Crystal, Case, Theory, Remark, Result
"m-ZrO2 (111) slab in vacuum (P21/c, 6 cation layers)", "adsorbate-free, 2 Al substituted for Zr and 1 O removed per 49 Å² cell, Al at the film center", PBEsol on r²SCAN+rVV10 geometries, not checked against measurements, E_sol(Al) w.r.t. α-Al₂O₃ and monoclinic ZrO2 1.445 eV per Al; magnitude of the doping-induced change in the vacuum-level step 0.36 eV
α-alumina, "complex formed by an interstitial Cu atom and a La dopant on an Al site, charge 0, spin 1/2, about C1 symmetry, nucleus: O with 4 Al at 1.87 to 2.09 Å, 3.32 Å from the atom with the most spin", HSE06 hybrid DFT, this charge is never the stable one, p-orbital spin population in the atom's PAW sphere 0.012 electrons